DFT results

* La4In3 (space group R-3, No. 148), (10-10) face, 8.4 Å thick film: BEEF-vdW (remark: doubtful: it includes the strain energy of another functional's geometry) surface formation energy 0.8 J/m2
* LaRhSb2 (space group P4/nmm, No. 129), (101) face, 12.0 Å thick film: HSE06 hybrid DFT (remark: doubtful: it includes the strain energy of another functional's geometry) surface formation energy 0.7 J/m2